DFT results

[PBEsol] (010) Ni5Ge surface (No. 65), 20.7 Å film: average nearest-neighbour interatomic distance = 2.442 Å, geometric slab thickness excluding atomic radii = 18.88 Å, shortest interatomic contact = 2.412 Å
[PBEsol] FeCoSi (Pnma), (010) surface, 5.6 Å film: average nearest-neighbour interatomic distance = 2.339 Å, geometric slab thickness excluding atomic radii = 4.152 Å, shortest interatomic contact = 2.295 Å
[PBEsol] (110) SrMoF6 surface (No. 87), 4.3 Å film: average nearest-neighbour interatomic distance = 2.004 Å, geometric slab thickness excluding atomic radii = 3.757 Å, shortest interatomic contact = 1.888 Å
[r2SCAN] (100) NbW2 surface (No. 65), 4.8 Å film: average nearest-neighbour interatomic distance = 2.559 Å, geometric slab thickness excluding atomic radii = 3.245 Å, shortest interatomic contact = 2.484 Å
[r2SCAN] (11-20) InGaAl3P5 surface (No. 160), 3.9 Å film: average nearest-neighbour interatomic distance = 2.305 Å, geometric slab thickness excluding atomic radii = 2.715 Å, shortest interatomic contact = 2.278 Å
[HSE06] CaO2 (C2/c), (010) surface, 3.5 Å film: average nearest-neighbour interatomic distance = 1.719 Å, geometric slab thickness excluding atomic radii = 1.903 Å, shortest interatomic contact = 1.461 Å
[HSE06] (010) wurtzite-derived cadmium germanium nitride surface, 6.9 Å film: average nearest-neighbour interatomic distance = 1.895 Å, geometric slab thickness excluding atomic radii = 5.790 Å, shortest interatomic contact = 1.758 Å
[r2SCAN] (100) Fe6Ga2Al surface (No. 12), 3.9 Å film (remark: doubtful: the cells may differ in a second way, such as a distortion that only some of them made, so their differences needn't come from the stated change): average nearest-neighbour interatomic distance = 2.493 Å, geometric slab thickness excluding atomic radii = 2.706 Å, shortest interatomic contact = 2.469 Å
[r2SCAN] (11-20) In2Al2AsSb3 surface (No. 156), 8.8 Å film: average nearest-neighbour interatomic distance = 2.619 Å, geometric slab thickness excluding atomic radii = 7.569 Å, shortest interatomic contact = 2.399 Å
[r2SCAN] Pt2NiSi4 (R-3m), (11-20) surface, 7.5 Å film: average nearest-neighbour interatomic distance = 2.306 Å, geometric slab thickness excluding atomic radii = 6.013 Å, shortest interatomic contact = 2.241 Å
[r2SCAN] (11-20) VHf2TaC4 surface (No. 166), 4.7 Å film: average nearest-neighbour interatomic distance = 2.125 Å, geometric slab thickness excluding atomic radii = 3.211 Å, shortest interatomic contact = 2.028 Å
[PBEsol] HoAu2In (Fm-3m), (110) surface, 4.9 Å film: average nearest-neighbour interatomic distance = 2.898 Å, geometric slab thickness excluding atomic radii = 2.505 Å, shortest interatomic contact = 2.893 Å
[r2SCAN] (100) Ag2CuSbTe4 surface (No. 121), 9.3 Å film: average nearest-neighbour interatomic distance = 2.670 Å, geometric slab thickness excluding atomic radii = 9.405 Å, shortest interatomic contact = 2.603 Å
[PBEsol] Sr2Sn2Bi, slab cut parallel to the (110) plane, about 9 Å thick (on the ordered crystal's own axes), with Cd for the outermost Sn: average nearest-neighbour interatomic distance = 3.107 Å, out-of-plane distance between the outermost atoms = 6.771 Å, first-neighbor distance from a substitutional site to the film's host atoms = 2.949 Å
[r2SCAN] ThTlTe2Br (P21/m), (100) surface, 9.1 Å film: average nearest-neighbour interatomic distance = 3.005 Å, geometric slab thickness excluding atomic radii = 8.799 Å, shortest interatomic contact = 2.717 Å
[r2SCAN] (010) Ta5Rh surface (No. 65), 13.6 Å film: average nearest-neighbour interatomic distance = 2.743 Å, geometric slab thickness excluding atomic radii = 11.30 Å, shortest interatomic contact = 2.673 Å